Computed values

face-centered cubic technetium(001) slab, 21.3 Å slab by PET-OMAD-S (machine-learned potential) -> surface energy 3.26 J/m²